Computed values

r²SCAN+rVV10 predicts that the etch step *Al + *Br → AlBr(g) (the Al is an adatom, and takes Br from the terrace) on NiAl(110) with 1.1 Br per square nanometre adsorbed on its terrace (cell area 0.92 nm²) has a Al-Br distance at the transition state (a bond that the reaction forms) of 3.05 Å, a Al-Br distance at the transition state (a bond that the reaction breaks) of 2.53 Å, a Ni-Br distance at the transition state (a bond that the reaction breaks, shorter of two) of 2.65 Å, a Ni-Br distance at the transition state (a bond that the reaction breaks, longer of two) of 3.29 Å and a lower bound on the transition state's imaginary frequency of 55 cm-1.